reaction C6H6* → cyclo[CCHCHCHCHCH]* + H* on Si-terminated tetragonal WSi2(112) precovered with 14.5 Si per nm², lateral cell area: 1.24 nm² | harmonic transition-state theory on r²SCAN+rVV10//rev-vdW-DF2 (remark: the same calculation in rev-vdW-DF2 missed its lab check on clean surfaces' barriers; the layer rearranges into a lower form than its reference; an adsorbed state may be short-lived; the search may have missed a lower arrangement of the layer) | log10 k_fwd (s⁻¹) at 200 °C: 2.3 | log10 k_fwd (s⁻¹) at 300 °C: 4.3 | log10 k_fwd (s⁻¹) at 400 °C: 5.7
the reaction Al(C2H5)3I* → Al(C2H5)2I* + C2H5* on Al/Cu-terminated θ-CuAl2(101) | harmonic transition-state theory on rev-vdW-DF2 (remark: this method missed its lab check on barriers; the surface itself rearranges; the barrier may be too low, as DFT didn't follow the whole path) | log10 k_fwd (s⁻¹) at 200 °C: 6.6 | log10 k_fwd (s⁻¹) at 300 °C: 7.5 | log10 k_fwd (s⁻¹) at 400 °C: 8.2
the reaction Ru(C2H5)Cp(CO)2* → Ru(C2H5)Cp(CO)* + CO* on Ru(0001) precovered with 5.0 O per nm², 1.59 nm² cell | harmonic transition-state theory on r²SCAN+rVV10//rev-vdW-DF2 (remark: the same calculation in rev-vdW-DF2 missed its lab check on clean surfaces' barriers; may be too fast, as any rise to the separated fragments isn't counted) | log10 k_fwd (s⁻¹) at 200 °C: 12.2 | log10 k_fwd (s⁻¹) at 300 °C: 12.3 | log10 k_fwd (s⁻¹) at 400 °C: 12.4 | log10(s_r) at 300 °C, with s_r the reactive sticking coefficient without blocking by the layer: 0.0
the reaction Ni(tmeda)Cl2* → Ni(CH3N(CH3)CH2CHN(CH3)CH3)Cl2* + H* on Al/Ni-terminated NiAl(110) precovered with 3.0 CH3CH(CH2)CH3 per nm², 1.64 nm² cell, tmeda: tetramethylethylenediamine | harmonic transition-state theory on rev-vdW-DF2 (remark: this method missed its lab check on clean surfaces' barriers; the layer rearranges into a higher form than its reference, and a lower one may exist; may be too fast, as any rise to the separated fragments isn't counted) | log10 k_fwd (s⁻¹) at 200 °C: -12.2 | log10 k_fwd (s⁻¹) at 300 °C: -7.9 | log10 k_fwd (s⁻¹) at 400 °C: -4.9 | log10(s_r) at 300 °C, with s_r the reactive sticking coefficient without blocking by the layer: -14.3
reaction Ni(CH2CHCH2)(Cp)* → Ni(Cp)* + CH2CHCH2* on Si-terminated NiSi2(111) precovered with 15.6 Ni per nm², lateral cell area: 1.15 nm² | harmonic transition-state theory on RPBE//rev-vdW-DF2 (remark: DFT didn't follow the whole path) | log10 k_fwd (s⁻¹) at 200 °C: 8.1 | log10 k_fwd (s⁻¹) at 300 °C: 9.1 | log10 k_fwd (s⁻¹) at 400 °C: 9.7 | lg(k_rev/s⁻¹) at 300 °C, site-normalised, unit coverages: 1.7 | log10 of the reactive sticking probability at 300 °C: -5.9
CH3NCH* → CH3NC* + H* on Ni(111) | harmonic transition-state theory on r²SCAN+rVV10//rev-vdW-DF2 (remark: the same calculation in rev-vdW-DF2 missed its lab check on barriers) | log10 k_fwd (s⁻¹) at 200 °C: 7.0 | log10 k_fwd (s⁻¹) at 300 °C: 8.2 | log10 k_fwd (s⁻¹) at 400 °C: 9.1 | lg(k_rev/s⁻¹) at 300 °C, site-normalised, unit coverages: 5.1
reaction SiH3Cl* → SiH3* + Cl* on Si-terminated tetragonal MoSi2(112) precovered with 4.0 N(CH3)2 per nm², lateral cell area: 1.24 nm² | harmonic transition-state theory on r²SCAN+rVV10//rev-vdW-DF2 (remark: the same calculation in rev-vdW-DF2 missed its lab check on clean surfaces' barriers; the barrier may be too low, as DFT didn't follow the whole path) | log10 k_fwd (s⁻¹) at 200 °C: -4.2 | log10 k_fwd (s⁻¹) at 300 °C: -1.3 | log10 k_fwd (s⁻¹) at 400 °C: 0.7 | log10(s_r) at 300 °C, with s_r the reactive sticking coefficient without blocking by the layer: -14.0
reaction Rh(cyclo[CH2CH2CHCHCH2CHCHCH])(Cp)* → Rh(Cp)* + cyclo[CH2CH2CHCHCH2CHCHCH]* on Rh(211) | harmonic transition-state theory on optB88-vdW//rev-vdW-DF2 (remark: the same calculation in rev-vdW-DF2 missed its lab check on barriers; an adsorbate's ring lies on the surface, and has nearly left its metal) | log10 k_fwd (s⁻¹) at 200 °C: 11.3 | log10 k_fwd (s⁻¹) at 300 °C: 11.7 | log10 k_fwd (s⁻¹) at 400 °C: 11.9 | lg(k_rev/s⁻¹) at 300 °C, site-normalised, unit coverages: 4.9
the reaction MoO2Cl2* + Al* → MoO2Cl* + AlCl* on Mo(321) precovered with 5.4 Al per nm², 1.11 nm² cell | harmonic transition-state theory on r²SCAN+rVV10//rev-vdW-DF2 (remark: the same calculation in rev-vdW-DF2 missed its lab check on clean surfaces' barriers; it may split as it lands; may be too fast, as any rise to the separated fragments isn't counted) | log₁₀(k_1/s⁻¹), forward step, per site with θ = 1 for each adsorbed reactant, T = 200 °C: 7.4 | log₁₀(k_1/s⁻¹), forward step, per site with θ = 1 for each adsorbed reactant, T = 300 °C: 8.3 | log₁₀(k_1/s⁻¹), forward step, per site with θ = 1 for each adsorbed reactant, T = 400 °C: 9.0
CH3CH2CCH(ads) → CH3CH2CC(ads) + H(ads) on CoSi2(110) with mixed Co/Si termination | harmonic transition-state theory on rev-vdW-DF2 (remark: this method missed its lab check on barriers) | log10 k_fwd (s⁻¹) at 200 °C: -3.4 | log10 k_fwd (s⁻¹) at 300 °C: -0.5 | log10 k_fwd (s⁻¹) at 400 °C: 1.6 | lg(k_rev/s⁻¹) at 300 °C, site-normalised, unit coverages: 6.3 | log10 of the reactive sticking probability at 300 °C: 0.0
reaction Al(N(CH3)2)2(hfac)* → Al(N(CH3)2)(hfac)* + N(CH3)2* on Al/Cu-terminated η2-CuAl(001) (axes b < c < a), hfac: hexafluoroacetylacetonate | harmonic transition-state theory on RPBE//rev-vdW-DF2 | log10 k_fwd (s⁻¹) at 200 °C: 7.1 | log10 k_fwd (s⁻¹) at 300 °C: 8.0 | log10 k_fwd (s⁻¹) at 400 °C: 8.7 | lg(k_rev/s⁻¹) at 300 °C, site-normalised, unit coverages: 6.0 | log10 of the reactive sticking probability at 300 °C: -3.7
cyclo[C(CH2)CHCHCHCH]* → cyclo[C(CH)CHCHCHCH]* + H* on Hf/N-terminated HfN(100) | harmonic transition-state theory on r²SCAN+rVV10//rev-vdW-DF2 (remark: the same calculation in rev-vdW-DF2 missed its lab check on barriers) | log10 k_fwd (s⁻¹) at 200 °C: -5.2 | log10 k_fwd (s⁻¹) at 300 °C: -2.1 | log10 k_fwd (s⁻¹) at 400 °C: 0.1 | lg(k_rev/s⁻¹) at 300 °C, site-normalised, unit coverages: 2.9 | log10 of the reactive sticking probability at 300 °C: 0.0
the reaction SiClI* → SiI* + Cl* on Si-terminated Mo5Si3(110) | harmonic transition-state theory on RPBE//rev-vdW-DF2 | log10 k_fwd (s⁻¹) at 200 °C: 3.8 | log10 k_fwd (s⁻¹) at 300 °C: 5.3 | log10 k_fwd (s⁻¹) at 400 °C: 6.4 | lg(k_rev/s⁻¹) at 300 °C, site-normalised, unit coverages: 3.1
HCO(ads) → CO(ads) + H(ads) on RuAl(110) with mixed Al/Ru termination | harmonic transition-state theory on RPBE//rev-vdW-DF2 | log10 k_fwd (s⁻¹) at 200 °C: 9.7 | log10 k_fwd (s⁻¹) at 300 °C: 10.3 | log10 k_fwd (s⁻¹) at 400 °C: 10.8 | lg(k_rev/s⁻¹) at 300 °C, site-normalised, unit coverages: -2.0
MoO2* dissociation to MoO* + O* over Si-precovered, Si-terminated Mo3Si(110) (14.8 adatoms/nm²), lateral cell area: 1.35 nm² | harmonic transition-state theory on RPBE//rev-vdW-DF2 (remark: the surface itself rearranges; a ligand has nearly left the adsorbed molecule; the layer has a lower arrangement that the search missed; the saddle has no imaginary mode on a rigid slab; a lower path, on which other bonds change too, may exist; the barrier may be too low, as DFT didn't follow the whole path) | log10 k_fwd (s⁻¹) at 200 °C: 9.7 | log10 k_fwd (s⁻¹) at 300 °C: 10.2 | log10 k_fwd (s⁻¹) at 400 °C: 10.6
reaction Ir(C2H4)2(acac)* → Ir(C2H4)(acac)* + C2H4* on Ir(211) precovered with 5.5 H per nm², 1.82 nm² cell, acac: acetylacetonate | harmonic transition-state theory on optB88-vdW//rev-vdW-DF2 (remark: the same calculation in rev-vdW-DF2 missed its lab check on clean surfaces' barriers; DFT didn't follow the whole path; may be too fast, as any rise to the separated fragments isn't counted) | log10 k_fwd (s⁻¹) at 200 °C: 11.2 | log10 k_fwd (s⁻¹) at 300 °C: 11.4 | log10 k_fwd (s⁻¹) at 400 °C: 11.6 | log10(s_r) at 300 °C, with s_r the reactive sticking coefficient without blocking by the layer: 0.0